DFT results

We ran harmonic transition-state theory on optB88-vdW//rev-vdW-DF2 on decomposition of adsorbed CCCHCC to adsorbed CHCC and adsorbed C2 on Al-terminated θ-CuAl2(001) (remark: the same calculation in rev-vdW-DF2 missed its lab check on barriers; the surface itself rearranges) and found that its log10 kb (s⁻¹ per site, unit coverages) at 300 °C is 5.8.
When Ru(tmm)(CO) adsorbed on Ru(10-11) (tmm: trimethylenemethane) is calculated with r2SCAN+rVV10//rev-vdW-DF2 (remark: the same calculation in rev-vdW-DF2 missed its lab check), the energy of formation from Ru(s), CH4(g), H2O(g) and H2(g) is 3.93 eV.